Simulation summary

We ran HSE06 on an O vacancy near the interface of amorphous HfO2 on amorphous InGaZn4O7 (4.0 Å into the amorphous InGaZn4O7 from interface 1, at a site bonded to 1 In + 3 Zn) (remark: one site in one model; the glass itself may hold the carrier; a nearby site is lower; a lower state of another sort isn't counted; not converged with the cell's size; a lower structure may be missing; this method missed its lab check) and found that its +2/0 trap level above the valence band edge of amorphous InGaZn₄O₇ is 2.44 eV, its thermodynamic transition level (+2/0), energy below the conduction band minimum of amorphous InGaZn₄O₇ is 0.03 eV, its +2/0 trap level above the valence band edge of amorphous HfO₂ is 2.13 eV and its thermodynamic transition level (+2/0), energy below the conduction band minimum of amorphous HfO₂ is 3.42 eV.